At the r²SCAN on r²SCAN+rVV10 geometries level, a surface Ir atom (bonded to 9 Ir, and to Cl of the adsorbate; 0.1 Å above the adsorbate-free surface's top heavy atom; one of 3 alike) beside intact adsorbed SiCl4 on pristine Ir(111) (at a coverage of 0.98/nm²) (remark: at best metastable, as a reacted form is lower) shows a net Bader charge of the iridium atom in the ground state of 0.09 e and a q_Bader(Ir) with the core hole (hole charge included) of -0.08 e.